Q: What does DFT (r2SCAN) give for forsterite (Mg₂SiO₄) (Pnma, no. 62)?
A: The energy of formation is -3.08 eV/atom.
As measured, Mg2SiO4 (Pnma) has a formation enthalpy of -2178.5 kJ/mol (forsterite, 298 K).

Q: What does rev-vdW-DF2 give for Pb8Bi9Te9 (C2/m)?
A: The energy of formation is -0.22 eV/atom.

Q: What does r2SCAN+D4 give for LiGeSeS (P1̄, no. 2)?
A: The energy of formation is -0.78 eV/atom.

Q: What does r2SCAN+D4 give for MoTa₃S₆ (P6₃22, no. 182)?
A: The energy of formation is -1.17 eV/atom.

Q: What does r2SCAN+U+rVV10 give for CsNi2GeO3(AsO4) (R-3)?
A: The energy of formation is -1.64 eV/atom.

Q: What does DFT (r2SCAN) give for Ga₅ZnNi₆ (P6̄m2, no. 187)?
A: The energy of formation is -0.35 eV/atom.

Task: estimate the r2SCAN+rVV10 result for Mg₄Th₂SrNa₂P₄N₂S (I4/mmm, no. 139).
Answer: energy of formation -1.32 eV/atom

Task: estimate the r2SCAN+rVV10 result for Zr₂CsI₅ (P1̄, no. 2).
Answer: energy of formation -1.19 eV/atom

Q: What does r2SCAN+rVV10 give for TlO(OH) (Cmc21)?
A: The energy of formation is -0.91 eV/atom.

Task: estimate the r2SCAN+rVV10 result for InZn₃LiS₅ (I4̄, no. 82).
Answer: energy of formation -1.01 eV/atom

Task: estimate the DFT (r2SCAN) result for Hg₂Ti (I4/mmm, no. 139).
Answer: energy of formation -0.04 eV/atom

Task: estimate the DFT (r2SCAN) result for MnTa₂Si₆ (Immm, no. 71).
Answer: energy of formation -0.28 eV/atom

Q: What does r2SCAN+rVV10 give for CsTe₄ (P2₁/c, no. 14)?
A: The energy of formation is -0.48 eV/atom.

Task: estimate the r2SCAN+U result for CuBaO₂ (P4₂/mmc, no. 131).
Answer: energy of formation -1.88 eV/atom

Task: estimate the DFT (r2SCAN) result for Ti₇Mn₃Mg₃LiN₁₄ (P1, no. 1).
Answer: energy of formation -1.38 eV/atom

Q: What does DFT (r2SCAN) give for Ag₂Ti₄SiC₂ (P6₃/mmc, no. 194)?
A: The energy of formation is -0.63 eV/atom.

Task: estimate the r2SCAN+D4 result for Ta₂₄Al₅Se₄₉ (Pm, no. 6).
Answer: energy of formation -0.91 eV/atom

Task: estimate the hybrid DFT (HSE06) result for GaScSr₂Se₅ (Cmc2₁, no. 36).
Answer: energy of formation -1.75 eV/atom

Q: What does DFT (r2SCAN) give for VAgCs₂TeS₃ (Cc, no. 9)?
A: The energy of formation is -1.07 eV/atom.

Q: What does DFT (r2SCAN) give for Gd13Bi3O24 (Pm)?
A: The energy of formation is -3.22 eV/atom.

Task: estimate the r2SCAN+rVV10 result for Pt₆YTb (Fm3̄m, no. 225).
Answer: energy of formation -1.07 eV/atom

Q: What does DFT (r2SCAN) give for Cu₄SiTe₄ (Pnma, no. 62)?
A: The energy of formation is -0.04 eV/atom.

Q: What does DFT (r2SCAN) give for NiMoP₈ (P3̄1c, no. 163)?
A: The energy of formation is -0.31 eV/atom.

Q: What does r2SCAN+rVV10 give for Mg5Ni2ZnSb2Te4 (R3m)?
A: The energy of formation is -0.69 eV/atom.